Calculated properties

Task: estimate the harmonic transition-state theory on rev-vdW-DF2 result for the reaction Hf(CH3)2Cp2* → Hf(CH3)2(Cp)* + (Cp)* on Hf/N-terminated HfN(100) (remark: this method missed its lab check on barriers; the saddle is mainly another motion than the bond's breaking).
Answer: log10 kb (s⁻¹ per site, unit coverages) at 300 °C -12.0 and common logarithm of the reaction probability per molecule striking the surface from the gas at 300 °C -4.4

Task: estimate the HSE06 (partly with r2SCAN force constants) + T-matrix and Boltzmann transport result for a W_C center in 4H-SiC (4H, h-site C, charge +3, 1 unpaired electron, W relaxed away from the site like an interstitial beside a vacancy, defect density 1e20 cm⁻³, without scattering by free carriers) (remark: the same calculation in r2SCAN missed its lab check on dopants that give free carriers; the defect's scattering is probably a little low; leaves out scattering by the defect's spin or reorientation; from a small supercell, whose images affect the defect strongly).
Answer: mean defect scattering rate of 2 THz phonons 9.7 ns⁻¹, mean defect scattering rate of 3 THz phonons 84 ns⁻¹, mean defect scattering rate of 4 THz phonons 220 ns⁻¹, mean defect scattering rate of 6 THz phonons 280 ns⁻¹, mean defect scattering rate of 8 THz phonons 240 ns⁻¹ and mean defect scattering rate of 12 THz phonons 210 ns⁻¹

Task: estimate the LAK on r2SCAN geometries result for a Ga atom (bonded to 4 O; 3.36 Å from the defect) at an O vacancy with one H 2.2 Å away (charge -1; as H on metal; the missing O was bonded to 3 In and 1 Ga; the metals nearest to the vacant site are Ga at 1.6 Å, In at 2.2 Å, In at 2.5 Å, In at 2.5 Å and Ga at 3.4 Å) in amorphous indium gallium zinc oxide with an atomic ratio of In:Ga:Zn = 2:1:2 (remark: such values missed their lab check; a learned potential made the glass; it may ionize in a larger cell; metals trap two of the electrons, and in HSE06 such forms are almost never as stable as charge +1).
Answer: ⁷¹Ga quadrupolar coupling constant C_Q 15.6 MHz

Task: estimate the rev-vdW-DF2 result for the band of the Hf-O stretch of O bonded to two Hf (mixed with the antisymmetric Hf-O stretch of O bonded to three Hf; skeletal bend at Hf bonded to Cl and four O; one mode per cell) at the reacting site after the step O-H* + (O)2HfCl2* → (O)3HfCl* + HCl (earlier: HfCl4 binds at O-H and loses Cl as HCl, then the grafted group loses Cl as HCl to another O-H; one surface proton had also moved) on hydroxylated monoclinic HfO2(001), with 7.6 bridging OH per nm² (1.1 nm² cell) (remark: not checked against measurements; the product may have lower forms; less sure, as it couples to atoms that were held).
Answer: infrared intensity I⊥ (per cell, field perpendicular to the surface plane) 9.4 km/mol

Task: estimate the r2SCAN+rVV10 result for polar orthorhombic Hf0.5Zr0.5O2 (Pca2₁) with N on 3.12% of anion sites, charge-compensated by vacancies on 1.56% of O sites (epitaxially strained to the (111) plane of the polar phase at 0% biaxial strain, in its own lowest-energy orientation, single Hf16Zr16O61N2 SQS).
Answer: effective CN of Hf 6.7, mean bond length around Hf 2.135 angstrom, effective CN of Zr 6.6, mean bond length around Zr 2.144 angstrom, effective CN of O 3.4 and mean bond length around O 2.139 angstrom

Q: What does ωB97M-V/SMD//B3LYP-D4 give for the aqueous oxidation of the Si-P bond of Si(OH)3-PH2 (a cluster model of phosphorus-doped silicon) by HO2⁻ (3 extra explicit H2O, [etchant] = 1 M, multistep oxidation pathway) (remark: this method missed its lab check)?
A: The effective activation Gibbs energy at 25 °C (maximum rise above the lowest preceding minimum, reactants included) is 50.8 kJ/mol, the per-bond log10 TST rate (rate in s⁻¹) for 1 M etchant at T = 25 °C is 3.9 and the log_10 of the second-order transition-state theory rate constant per bond in M⁻¹ s⁻¹ (25 °C, dilute limit) is 7.3.

Q: What does r²SCAN give for an O atom (bonded to 2 Ga and 1 Zn; 2.99 Å from the defect) at an O vacancy holding two H (charge 0; as two H on metals; the missing O was bonded to 3 Ga; nearest metals Ga at 1.8 Å, Ga at 2.1 Å, Ga at 2.2 Å, Zn at 3.4 Å and Ga at 3.5 Å) in amorphous Ga-Zn oxide (Ga:Zn = 2:1) (remark: such values missed their lab check; a learned potential made the glass)?
A: The C_Q (e²qQ/h) of ¹⁷O is 4.69 MHz and the asymmetry parameter of the nuclear quadrupole interaction is 0.54.

Q: What does rev-vdW-DF2 give for the H-elimination step cyclo[C(CHCH3)CHCHCHCH]* → cyclo[C(CCH3)CHCHCHCH]* + H* on a CoSi2(110) slab with Co/Si termination (remark: not checked against measurements; the surface itself rearranges)?
A: The ΔE_rxn (species adsorbed separately) is 0.05 eV.

Q: What does r2SCAN on r2SCAN+rVV10 geometries give for one H2O molecule in GeS2 in the amorphous state (remark: not checked against measurements; a learned potential made the glass)?
A: The dissolution energy at the most favourable site (referenced to the free gas, negative for binding, 5-cell median) is -0.47 eV.

Q: What does r2SCAN-D4/SMD//B3LYP-D4 with 12 explicit outer waters give for the uptake of one H2O molecule by [B(C2H4NO2)(OH)2](aq) yielding [B(C2H4NO2)(OH)3]⁻(aq) plus H⁺(aq) (ligand, in any protonation state: glycinate) (remark: the same calculation in ωB97M-V/SMD missed its lab check; the method's mean absolute error on like measurements is 2.6 log units)?
A: The acid dissociation constant (pKa) at 25 °C is 5.4.

Q: What does rev-vdW-DF2 give for an ordered monolayer of the phosphonic acid C11H25O3P (R-PO(OH)2 → RPO3H* + ½ H2, R = undecyl) on clean Pt(111) single-crystal surface (areal density 4.28 nm⁻², 2-molecule supercell) (remark: this kind of calculation missed its lab check; such tilts were far too large)?
A: The average tail tilt angle from the surface normal is 39.5 °.

Task: estimate the rev-vdW-DF2 + harmonic transition-state theory result for hydrogen in-diffusion at Mo(110) (surface → subsurface (0–2.15 Å) step for the most weakly bound of 10.7 H nm⁻² (6/cell), between the most stable sites of each, other adatoms on the surface, no tunneling) (remark: not checked against measurements; rough, as the saddle is mainly a motion of other atoms; the saddle leads to a state with another adatom moved).
Answer: base-10 logarithm of the rate constant in s⁻¹ at 200 °C 1.0, base-10 logarithm of the rate constant in s⁻¹ at 300 °C 3.1 and base-10 logarithm of the rate constant in s⁻¹ at 400 °C 4.6

Task: estimate the HSE06 on r2SCAN geometries result for F-43m GaSb with [Si_Sb] = 1.1×10²¹ cm⁻³ (6.25% of Sb sites) (periodic impurity array (q = 0), undoped r2SCAN+rVV10 latt. params., w/o SOC) (remark: not checked against measurements).
Answer: energy of the L-point electron valley measured from the conduction-band edge, without doping 0.178 eV, L-valley energy shift with respect to the CB edge due to doping -0.017 eV, Δ-valley energy at 0.81 Γ–X relative to the CBM (undoped) 0.527 eV and energy shift upon doping of the conduction valley at 0.81 of the Γ–X distance, measured from the band edge -0.025 eV

Task: estimate the r²SCAN result for Si substitution for Ta at the (10-11) TB in WC-type TaN (one solute per 0.90 nm² of boundary area) (remark: not checked against measurements).
Answer: impurity segregation energy at the most favourable site with respect to a substitutional lattice site in bulk TaN (negative = exothermic) -1.33 eV

Q: What does HSE06 ΔSCF on r2SCAN+rVV10 geometries give for an F atom (bonded to Si of the surface; one of 2 alike) of reacted WF6 (split into F4W (on N) and 2 × F (on Si)) on adsorbate-free β-Si3N4(10-10) (adsorbed at a surface density of 0.76 × 10¹⁴ per cm²) (remark: its lab check passed, but had no case like this; other products may be lower)?
A: The F 1s core-level binding energy (CLBE, from the surface's pre-adsorption vacuum level, aligned to one measured peak) is 692.04 eV.

Q: What does PBEsol on HSE06 geometries give for Mg_C–V_C in diamond (C) (-2 charge state, S = 1, nearly D3d)?
A: The total spin population on the C atoms is 1.93 electrons and the total spin population on the Mg atoms is 0.07 electrons.